Computed values

SbTeSe (C2/m) by HSE06 -> calculated least direct gap 0.71 eV, calculated band gap with spin-orbit coupling 0.20 eV